Simulation summary

At the r²SCAN+rVV10 with HSE06 band edges level, a Pt interstitial (Pt_i) in wurtzite CdSe (dopant-favourable growth limit, μ_Pt − μ_Pt(elemental) = -0.08 eV) (remark: a lower state may be missing; not checked against measurements) shows a formation energy with Fermi level at valence band top (charge +2) of 0.99 eV, a formation energy with Fermi level at valence band top (charge +1) of 1.25 eV, a formation energy with Fermi level at valence band top (charge 0) of 1.79 eV and a formation energy with Fermi level in mid gap of 1.79 eV.

According to r²SCAN with HSE06 band edges, interstitial Ar in alpha-Ga2O3 [R-3c] (in the growth that favours it most, with chemical potentials relative to the elements of 0 eV for Ar) (remark: a lower state may be missing; not checked against measurements) has a formation energy with Fermi level at valence band top (charge +2) of 4.79 eV, a formation energy with Fermi level at valence band top (charge +1) of 7.43 eV, a formation energy with Fermi level at valence band top (charge 0) of 9.54 eV and a formation energy with Fermi level in mid gap of 9.43 eV.

At the HSE06 level, Ir on Ta's site in Aurivillius-phase SrBi2Ta2O9 [Cmc21] (with the pure elements as reservoirs) (remark: a hybrid suits this metal reservoir poorly; not checked against measurements) shows a formation energy with Fermi level at valence band top (charge -2) of 12.99 eV.

At the r²SCAN with HSE06 band edges level, interstitial Pd in cubic La2O3 [Ia-3] (in the growth that favours it most, with chemical potentials relative to the elements of 0 eV for Pd) (remark: a lower state may be missing; the guest may have taken a host atom's site; not checked against measurements) shows a formation energy with Fermi level at valence band top (charge -2) of 10.45 eV.